{"formula": "amorphous InGaZnO4", "case": "Zn atom (bonded to 5 O; 3.91 Å from the defect) at interstitial H (charge -1; as H on metal; nearest metals Zn at 1.6 Å, In at 1.9 Å, Zn at 2.6 Å, Ga at 3.0 Å and In at 3.3 Å)", "xc": "LAK on r2SCAN geometries", "remark": "such values missed their lab check; a learned potential made the glass; usually not the lowest form at this charge", "C_Q (e²qQ/h) of ⁶⁷Zn [MHz]": 23.9}